When Sn at the La position (Sn_{La}) in a-La2O3 (average over sites) is calculated with r2SCAN (remark: the same calculation in HSE06 failed its lab check; a learned potential made the glass), the transition level above valence band (+1/0) is 2.76 eV, the transition level above valence band (0/-1) is 1.44 eV and the transition level above valence band (+1/-1) is 2.10 eV.